compound & space group & case & theory & result \\
\hline
CaTi$_{2}$O$_{5}$ & Pmmn & - & r²SCAN (on a learned potential's structures, which DFT didn't relax again where its forces were small, with any size correction from that potential's own relaxations) & interstitial Cu migration barrier along the lowest-energy path 0.086 eV \\
Pd$_{6}$SnSb & P4/mmm & (100) slab & DFT (r2SCAN) & surface energy 1.21 J/m^2 \\
Sr$_{3}$Ta$_{2}$O$_{8}$ & C2/c & - & hybrid DFT (HSE06) & formation energy from the elements -3.07 eV/atom \\
BiScSe & P4/nmm & - & r²SCAN+rVV10 & cell volume per atom 25.2 Å³/atom \\